Relaxed structures from a DFT study of Si on Al's site next to Si on Al's site in Al2O3 (C2/m)

They can include metastable forms, forms that only their symmetry keeps from distorting, and reference structures, such as a clean host or a free molecule. Many lattices were held, and may come from another functional. Learned potentials proposed many of the starting structures, and made any amorphous part.

A supercell with the defect (38 Al, 60 O and 2 Si atoms), relaxed in r2SCAN:
100
Lattice="4.5511 -7.275 5.4425 -4.5511 -7.275 -5.4425 2.7066 0 -10.9108" pbc="T T T"
Al -1.161 -7.271 -14.737
O -0.664 -7.28 -13.051
Al -1.116 -8.665 -11.894
Al -0.907 -5.82 -11.904
O 0.729 -11.637 -11.28
O 0.753 -8.743 -11.263
O 0.753 -2.898 -11.263
O 0.818 -5.82 -11.248
O -1.186 -7.285 -10.516
Al 0.609 -10.159 -9.932
Al 0.622 -7.287 -9.872
Al 0.622 -4.354 -9.872
O 2.43 -13.095 -9.572
O 2.45 -10.2 -9.599
O 2.457 -7.282 -9.575
O 2.457 -4.359 -9.575
O 2.449 -1.441 -9.6
Al 3.391 -11.645 -9.294
Al 3.379 -8.745 -9.3
Al -2.522 -7.273 -9.312
Al 3.38 -5.82 -9.288
Al 3.379 -2.895 -9.3
O 0.306 -11.6 -8.784
O 0.311 -8.75 -8.764
O 0.316 -5.821 -8.76
O 0.311 -2.892 -8.764
O 3.887 -11.636 -7.608
O 3.706 -8.778 -7.575
O -2.133 -7.272 -7.597
O 3.736 -5.82 -7.569
O 3.706 -2.863 -7.574
Si 0.553 -11.974 -7.127
Al 0.694 -8.857 -7.057
Al 0.705 -5.821 -7.05
Al 0.695 -2.784 -7.057
O 1.505 -10.455 -6.824
O 1.596 -7.334 -6.77
O 1.596 -4.307 -6.77
O 1.505 -1.187 -6.824
O 1.89 -13.096 -6.735
Al 3.435 -10.251 -6.451
Al -2.437 -8.726 -6.453
Al -2.432 -5.82 -6.458
Al 3.431 -7.301 -6.448
Al 3.431 -4.34 -6.448
O -0.597 -11.595 -5.817
O -0.605 -8.742 -5.819
O 5.28 -7.278 -5.837
O -0.602 -5.82 -5.82
O -0.604 -2.898 -5.819
O 3.365 -11.631 -5.074
O 3.288 -8.755 -5.102
O -2.588 -7.271 -5.093
O 3.296 -5.821 -5.074
O 3.288 -2.886 -5.102
Al -0.752 -10.175 -4.465
Al 5.16 -8.758 -4.489
Al -0.759 -7.277 -4.467
Al 5.135 -5.821 -4.494
Al -0.758 -4.362 -4.467
O 1.077 -13.095 -4.159
O 1.088 -10.186 -4.143
O 1.075 -7.284 -4.137
O 1.075 -4.356 -4.137
O 1.088 -1.454 -4.143
Al 2.029 -11.642 -3.87
Al 2.014 -8.732 -3.839
Al 1.987 -5.82 -3.838
Al 2.015 -2.908 -3.838
O -1.083 -11.637 -3.318
O -1.072 -8.736 -3.326
O 4.86 -7.316 -3.341
O -1.051 -5.82 -3.324
O -1.072 -2.905 -3.326
O 2.418 -11.642 -2.155
O 2.423 -8.729 -2.138
O 2.308 -5.82 -2.124
O 2.423 -2.911 -2.137
Si 5.105 -6.943 -1.684
Al -0.669 -11.64 -1.611
Al -0.684 -8.736 -1.616
Al -0.625 -5.821 -1.622
Al -0.683 -2.905 -1.615
O 0.265 -13.095 -1.321
O 0.268 -10.187 -1.332
O 0.261 -7.296 -1.311
O 0.262 -4.345 -1.311
O 0.268 -1.454 -1.332
Al 2.114 -10.189 -1.01
Al 2.092 -7.284 -0.995
Al 2.093 -4.356 -0.995
O 3.956 -7.321 -0.372
O 1.963 -11.644 0.35
O 1.957 -8.73 0.36
O 1.968 -5.821 0.372
O 1.958 -2.91 0.361
Al 3.799 -8.741 0.978
Al 3.781 -5.821 1.003
O 3.469 -7.279 2.125
Al 3.882 -7.276 3.832

A supercell with the defect (38 Al, 60 O and 2 Si atoms), relaxed in HSE06:
100
Lattice="4.5511 -7.275 5.4425 -4.5511 -7.275 -5.4425 2.7066 0 -10.9108" pbc="T T T"
Al -1.162 -7.271 -14.737
O -0.666 -7.281 -13.05
Al -1.115 -8.664 -11.894
Al -0.91 -5.82 -11.905
O 0.729 -11.637 -11.281
O 0.754 -8.744 -11.264
O 0.816 -5.82 -11.251
O 0.753 -2.897 -11.265
O -1.186 -7.287 -10.514
Al 0.61 -10.159 -9.931
Al 0.622 -7.288 -9.872
Al 0.623 -4.354 -9.872
O 2.432 -13.095 -9.572
O 2.452 -10.2 -9.6
O 2.458 -7.282 -9.576
O 2.458 -4.359 -9.576
O 2.451 -1.441 -9.602
Al 3.39 -11.645 -9.294
Al 3.377 -8.746 -9.3
Al -2.525 -7.273 -9.312
Al 3.378 -5.82 -9.287
Al 3.377 -2.894 -9.3
O 0.31 -11.601 -8.782
O 0.317 -8.751 -8.764
O 0.321 -5.82 -8.76
O 0.316 -2.891 -8.764
O 3.885 -11.635 -7.607
O 3.699 -8.78 -7.573
O -2.138 -7.272 -7.597
O 3.73 -5.82 -7.568
O 3.699 -2.861 -7.573
Si 0.554 -11.974 -7.127
Al 0.697 -8.86 -7.058
Al 0.708 -5.821 -7.05
Al 0.697 -2.781 -7.058
O 1.501 -10.46 -6.824
O 1.594 -7.335 -6.769
O 1.594 -4.306 -6.769
O 1.501 -1.182 -6.825
O 1.887 -13.096 -6.734
Al 3.435 -10.252 -6.451
Al -2.438 -8.726 -6.453
Al -2.432 -5.82 -6.459
Al 3.429 -7.301 -6.448
Al 3.429 -4.34 -6.447
O -0.595 -11.596 -5.821
O -0.605 -8.743 -5.822
O 5.28 -7.278 -5.839
O -0.602 -5.82 -5.822
O -0.605 -2.897 -5.822
O 3.365 -11.629 -5.071
O 3.288 -8.755 -5.099
O -2.587 -7.271 -5.091
O 3.296 -5.821 -5.07
O 3.289 -2.886 -5.099
Al -0.751 -10.175 -4.466
Al 5.161 -8.757 -4.489
Al -0.758 -7.277 -4.467
Al 5.135 -5.821 -4.492
Al -0.758 -4.363 -4.467
O 1.078 -13.095 -4.159
O 1.089 -10.185 -4.144
O 1.076 -7.283 -4.137
O 1.076 -4.356 -4.137
O 1.089 -1.455 -4.144
Al 2.027 -11.641 -3.869
Al 2.012 -8.732 -3.838
Al 1.986 -5.82 -3.837
Al 2.013 -2.908 -3.838
O -1.078 -11.638 -3.319
O -1.068 -8.736 -3.327
O 4.864 -7.315 -3.339
O -1.047 -5.82 -3.325
O -1.068 -2.904 -3.327
O 2.413 -11.642 -2.154
O 2.418 -8.729 -2.137
O 2.307 -5.82 -2.123
O 2.418 -2.911 -2.136
Si 5.106 -6.943 -1.684
Al -0.667 -11.64 -1.611
Al -0.682 -8.736 -1.616
Al -0.624 -5.82 -1.623
Al -0.681 -2.905 -1.616
O 0.264 -13.095 -1.32
O 0.267 -10.187 -1.331
O 0.261 -7.295 -1.311
O 0.261 -4.345 -1.311
O 0.267 -1.454 -1.331
Al 2.113 -10.189 -1.011
Al 2.092 -7.284 -0.996
Al 2.092 -4.356 -0.996
O 3.958 -7.321 -0.377
O 1.964 -11.644 0.352
O 1.958 -8.729 0.362
O 1.969 -5.821 0.374
O 1.959 -2.911 0.363
Al 3.8 -8.741 0.977
Al 3.783 -5.821 1.002
O 3.473 -7.278 2.123
Al 3.884 -7.276 3.832

A supercell with the defect (38 Al, 60 O and 2 Si atoms), relaxed in PBEsol:
100
Lattice="4.5511 -7.275 5.4425 -4.5511 -7.275 -5.4425 2.7066 0 -10.9108" pbc="T T T"
Al -1.156 -7.27 -14.733
O -0.643 -7.28 -13.047
Al -1.116 -8.665 -11.893
Al -0.9 -5.82 -11.899
O 0.729 -11.636 -11.272
O 0.753 -8.741 -11.255
O 0.753 -2.9 -11.255
O 0.827 -5.82 -11.236
O -1.186 -7.281 -10.522
Al 0.607 -10.157 -9.933
Al 0.623 -7.287 -9.871
Al 0.623 -4.355 -9.871
O 2.424 -13.095 -9.567
O 2.447 -10.201 -9.596
O 2.457 -7.282 -9.573
O 2.457 -4.358 -9.573
O 2.446 -1.44 -9.598
Al 3.396 -11.646 -9.29
Al 3.384 -8.747 -9.299
Al -2.519 -7.272 -9.311
Al 3.388 -5.82 -9.286
Al 3.385 -2.894 -9.299
O 0.284 -11.596 -8.787
O 0.296 -8.749 -8.764
O 0.3 -5.821 -8.761
O 0.295 -2.893 -8.764
O 3.909 -11.636 -7.604
O 3.721 -8.78 -7.572
O -2.118 -7.272 -7.595
O 3.754 -5.82 -7.566
O 3.721 -2.862 -7.571
Si 0.552 -11.97 -7.127
Al 0.694 -8.86 -7.058
Al 0.704 -5.821 -7.051
Al 0.694 -2.782 -7.058
O 1.509 -10.46 -6.826
O 1.599 -7.336 -6.772
O 1.599 -4.306 -6.772
O 1.509 -1.182 -6.827
O 1.894 -13.097 -6.737
Al -2.436 -8.726 -6.453
Al -2.431 -5.82 -6.458
Al 3.434 -10.251 -6.45
Al 3.433 -7.3 -6.448
Al 3.433 -4.341 -6.448
O -0.595 -11.593 -5.809
O -0.603 -8.74 -5.813
O 5.28 -7.279 -5.83
O -0.6 -5.82 -5.813
O -0.602 -2.9 -5.813
O 3.365 -11.635 -5.08
O 3.286 -8.758 -5.109
O -2.592 -7.27 -5.101
O 3.293 -5.821 -5.082
O 3.286 -2.882 -5.11
Al -0.755 -10.173 -4.463
Al 5.158 -8.76 -4.491
Al -0.762 -7.277 -4.47
Al 5.132 -5.821 -4.49
Al -0.761 -4.362 -4.469
O 1.072 -13.094 -4.156
O 1.084 -10.187 -4.141
O 1.071 -7.285 -4.136
O 1.071 -4.354 -4.135
O 1.084 -1.454 -4.142
Al 2.033 -11.642 -3.868
Al 2.018 -8.733 -3.836
Al 1.989 -5.82 -3.839
Al 2.019 -2.907 -3.836
O -1.104 -11.637 -3.321
O -1.092 -8.735 -3.33
O 4.84 -7.32 -3.344
O -1.068 -5.82 -3.328
O -1.093 -2.905 -3.329
O 2.433 -11.642 -2.152
O 2.442 -8.729 -2.135
O 2.325 -5.82 -2.124
O 2.442 -2.91 -2.135
Si 5.104 -6.947 -1.683
Al -0.675 -11.639 -1.613
Al -0.691 -8.735 -1.619
Al -0.627 -5.82 -1.626
Al -0.691 -2.906 -1.618
O 0.267 -13.095 -1.323
O 0.27 -10.185 -1.336
O 0.266 -7.297 -1.314
O 0.266 -4.343 -1.314
O 0.27 -1.455 -1.336
Al 2.115 -10.189 -1.011
Al 2.095 -7.285 -0.996
Al 2.095 -4.355 -0.996
O 3.958 -7.323 -0.365
O 1.96 -11.645 0.342
O 1.956 -8.731 0.35
O 1.967 -5.82 0.361
O 1.958 -2.909 0.352
Al 3.796 -8.742 0.979
Al 3.78 -5.82 0.999
O 3.447 -7.279 2.122
Al 3.877 -7.276 3.83

A supercell with the defect (38 Al, 60 O and 2 Si atoms), relaxed in RPBE:
100
Lattice="4.5511 -7.275 5.4425 -4.5511 -7.275 -5.4425 2.7066 0 -10.9108" pbc="T T T"
Al -1.157 -7.27 -14.732
O -0.627 -7.281 -13.051
Al -1.112 -8.665 -11.896
Al -0.892 -5.82 -11.903
O 0.734 -11.636 -11.269
O 0.759 -8.741 -11.252
O 0.759 -2.9 -11.252
O 0.832 -5.82 -11.234
O -1.189 -7.282 -10.521
Al 0.603 -10.157 -9.927
Al 0.619 -7.287 -9.864
Al 0.619 -4.354 -9.864
O 2.421 -13.095 -9.561
O 2.444 -10.201 -9.589
O 2.455 -7.282 -9.567
O 2.455 -4.358 -9.567
O 2.443 -1.44 -9.591
Al 3.396 -11.646 -9.289
Al 3.386 -8.747 -9.299
Al -2.519 -7.272 -9.312
Al 3.389 -5.82 -9.287
Al 3.386 -2.893 -9.299
O 0.265 -11.595 -8.78
O 0.28 -8.749 -8.758
O 0.285 -5.821 -8.755
O 0.28 -2.893 -8.758
O 3.925 -11.635 -7.608
O 3.741 -8.779 -7.577
O -2.104 -7.272 -7.601
O 3.772 -5.82 -7.571
O 3.741 -2.862 -7.576
Si 0.551 -11.975 -7.125
Al 0.696 -8.861 -7.056
Al 0.705 -5.821 -7.05
Al 0.696 -2.781 -7.056
O 1.515 -10.458 -6.828
O 1.603 -7.336 -6.777
O 1.603 -4.306 -6.776
O 1.515 -1.183 -6.829
O 1.901 -13.096 -6.74
Al 3.439 -10.251 -6.454
Al -2.433 -8.725 -6.459
Al 3.438 -7.3 -6.454
Al -2.428 -5.82 -6.464
Al 3.438 -4.341 -6.453
O -0.591 -11.593 -5.81
O -0.598 -8.739 -5.812
O 5.285 -7.279 -5.827
O -0.596 -5.82 -5.813
O -0.598 -2.901 -5.812
O 3.362 -11.634 -5.079
O 3.28 -8.759 -5.112
O -2.597 -7.27 -5.102
O 3.289 -5.821 -5.084
O 3.281 -2.881 -5.112
Al -0.76 -10.173 -4.459
Al 5.153 -8.76 -4.486
Al -0.766 -7.277 -4.466
Al 5.126 -5.821 -4.485
Al -0.766 -4.362 -4.466
O 1.069 -13.095 -4.152
O 1.08 -10.187 -4.137
O 1.068 -7.285 -4.132
O 1.068 -4.354 -4.132
O 1.08 -1.453 -4.136
Al 2.033 -11.643 -3.869
Al 2.017 -8.733 -3.838
Al 1.988 -5.82 -3.841
Al 2.018 -2.906 -3.837
O -1.121 -11.637 -3.317
O -1.107 -8.735 -3.325
O 4.82 -7.321 -3.337
O -1.083 -5.82 -3.323
O -1.108 -2.905 -3.325
O 2.448 -11.643 -2.158
O 2.455 -8.73 -2.142
O 2.34 -5.82 -2.132
O 2.455 -2.91 -2.141
Si 5.103 -6.942 -1.682
Al -0.676 -11.639 -1.613
Al -0.692 -8.735 -1.619
Al -0.628 -5.82 -1.626
Al -0.692 -2.905 -1.618
O 0.268 -13.095 -1.329
O 0.271 -10.186 -1.341
O 0.268 -7.297 -1.321
O 0.268 -4.343 -1.321
O 0.272 -1.454 -1.341
Al 2.118 -10.19 -1.017
Al 2.099 -7.285 -1.003
Al 2.099 -4.355 -1.003
O 3.962 -7.324 -0.366
O 1.954 -11.645 0.341
O 1.951 -8.732 0.348
O 1.953 -2.908 0.349
O 1.963 -5.821 0.358
Al 3.791 -8.743 0.983
Al 3.775 -5.82 1.003
O 3.43 -7.279 2.126
Al 3.875 -7.276 3.83
